Simulation summary

| Crystal | Case | Theory | Remark | Etch product desorption energy [eV] |
|---|---|---|---|---|
| fluorinated α-Al2O3(0001), with 10.2 F per nm² | reaction Al(OCH3)2* + F* → Al vacancy + AlF(OCH3)2(g) at a top Al atom (originally bonded to 3 F and 3 O), in a rebuilt form of the surface, 1.37 nm² cell | RPBE//r2SCAN+rVV10 | not checked against measurements; the starting site has a lower form; the surface has many rebuilt forms, and lower ones may exist | 3.84 |